First-principles data

Compound & Space group & System & Method & Remark & Result \\
\hline
TiMoCu & P4/nmm & - & SCAN & - & density of states within about 0.2 eV of the Fermi level 0.482 states/eV per atom \\
AlTi₄C₂As & P6̄m2 & - & HSE06 & - & density of states within about 0.2 eV of the Fermi level 0.423 states/eV per atom \\
Ag₄PdYb & F4̄3m & constrained to the YbPdCu₄ lattice & PBEsol & doubtful & density of states within about 0.2 eV of the Fermi level 0.717 states/eV per atom \\
ZnZr₃N & Pm3̄m & - & LDA & - & density of states within about 0.2 eV of the Fermi level 0.523 states/eV per atom \\
NiPd₂Sc₃ & P4/mmm & - & PBEsol & - & density of states within about 0.2 eV of the Fermi level 0.638 states/eV per atom; Drude plasma energy (mean over directions) 6.133 eV; Drude plasma energy (in the basal plane) 6.186 eV; Drude plasma energy (along c) 6.026 eV; resistivity times mean free path, ρλ (mean over directions) 8.171 10⁻¹⁶ Ω m²; resistivity times mean free path, ρλ (in the basal plane) 7.905 10⁻¹⁶ Ω m² \\
kotulskite (PdTe) & P63/mmc & - & HSE06 & - & density of states within about 0.2 eV of the Fermi level 0.394 states/eV per atom; mean Fermi velocity 6.831 10⁵ m/s \\
SnZrY & P4/nmm & - & r2SCAN & - & density of states within about 0.2 eV of the Fermi level 0.657 states/eV per atom \\
CrHf₂N & P6₃/mmc & - & HSE06 & not the ground state & density of states within about 0.2 eV of the Fermi level 0.437 states/eV per atom; spin polarisation near the Fermi level -18.30 %; largest spin moment on one atom 4.161 μB \\
V₂S₃ & R3̄c & at 4 GPa & HISS & - & density of states within about 0.2 eV of the Fermi level 0.165 states/eV per atom \\
SnMgLi₂Te₄ & P2/m & - & PBEsol & - & density of states within about 0.2 eV of the Fermi level 0.480 states/eV per atom \\
ordered Hf₀.₅Zr₀.₅Se₁.₅Te₀.₅ & P3m1 & - & SCAN & - & density of states within about 0.2 eV of the Fermi level 0.163 states/eV per atom \\
Sn₂Co & I4/mcm & - & SG4 & - & density of states within about 0.2 eV of the Fermi level 0.478 states/eV per atom \\
Ru₃Ti₂Hf & P4/mmm & - & OFR2 & - & density of states within about 0.2 eV of the Fermi level 0.229 states/eV per atom \\
PtPb2 & Fm-3m & on the lattice of PtIn2 & LDA+SOC & - & density of states within about 0.2 eV of the Fermi level 0.406 states/eV per atom; mean Fermi velocity 8.069 10⁵ m/s \\
Ir₅Ni & P6̄m2 & constrained to the NiCu₅ lattice & r2SCAN & - & density of states within about 0.2 eV of the Fermi level 0.943 states/eV per atom; Drude plasma energy (mean over directions) 9.004 eV; Drude plasma energy (in the basal plane) 9.298 eV; Drude plasma energy (along c) 8.385 eV; resistivity times mean free path, ρλ (mean over directions) 4.259 10⁻¹⁶ Ω m²; resistivity times mean free path, ρλ (in the basal plane) 4.275 10⁻¹⁶ Ω m² \\
AlMoTi₂ & Fm3̄m & - & HSE06 & - & density of states within about 0.2 eV of the Fermi level 0.489 states/eV per atom; mean Fermi velocity 4.277 10⁵ m/s \\
Pt₂Hf & Cmcm & - & MS-B86bl & - & density of states within about 0.2 eV of the Fermi level 0.657 states/eV per atom \\
Nb2VRh & P4/mmm & +4.5% biaxial strain in the (001) plane & LDA & - & density of states within about 0.2 eV of the Fermi level 0.995 states/eV per atom; mean Fermi velocity 2.957 10⁵ m/s \\
Lu2ZrN3 & P-3m1 & - & HSE06 & - & density of states within about 0.2 eV of the Fermi level 0.145 states/eV per atom; shear modulus (Hill average) 166.9 GPa; Young's modulus (Hill average) 397.5 GPa; elastic constant C11 435.9 GPa; elastic constant C12 103.1 GPa; elastic constant C13 104.3 GPa \\
Mn₂Ba₃O₅ & Immm & - & r2SCAN+rVV10 & not the ground state & density of states within about 0.2 eV of the Fermi level 0.136 states/eV per atom; spin polarisation near the Fermi level 21.21 %; largest spin moment on one atom 3.179 μB \\
Si₃C & Pmn2₁ & -0.5% biaxial strain parallel to (100) & PBEsol & - & density of states within about 0.2 eV of the Fermi level 0.126 states/eV per atom; energy relative to the unstrained cell 0.504 meV/atom; mean in-plane stress, positive in tension -1.393 GPa \\
GaAuSrN & P4/nmm & - & SCAN & doubtful & density of states within about 0.2 eV of the Fermi level 0.268 states/eV per atom \\
Sc4SiSe3 & I4/mmm & -1% uniaxial strain along [100] & HSE06 & - & density of states within about 0.2 eV of the Fermi level 0.313 states/eV per atom; energy relative to the unstrained cell 1.329 meV/atom; uniaxial stress, positive in tension -2.151 GPa \\
AgAu₂Cu₂ & C2/c & - & v2-sregTM & - & density of states within about 0.2 eV of the Fermi level 0.272 states/eV per atom \\